Computed values

Crystal	Symmetry	Case	measured	Method	Result
Na3(BF4)F2	P21/m, monoclinic	-	-	r²SCAN+rVV10	calculated E_g 6.8 eV
Mg3AuGa2Al3	P-62m, hexagonal	-	-	r2SCAN	net magnetic moment μ 0.0 μB/atom
Cs2Ag3Br7	Pm, monoclinic	-	-	r²SCAN+rVV10	cell volume per atom 32 Å^3/atom
Li2BeGe	P63/mmc, hexagonal	-	-	isotropic Eliashberg theory in PBEsol	T_c (isotropic Migdal–Eliashberg) 0.0 K
RbNdO2	Fd-3m, cubic	NSP calculation	-	r²SCAN+rVV10	density 5.96 g/cm3
ThRh3	Pm-3m	-	resistivity = 33.1 μΩ cm (AuCu3 type, polycrystal, 300 K, residual resistivity subtracted; about 2% off stoichiometry, Rh-poor)	PBEsol	resistivity ρ at 300 K 12 uOhm cm
La3BiO4F4	P-43m	-	-	r2SCAN	cell volume per atom 16 Å^3/atom
LiAlF4	I-4	-	-	r²SCAN+rVV10	density 1.44 g/cm3; ΔE vs. competing phases 168 meV per atom; E_coh 5.00 eV per atom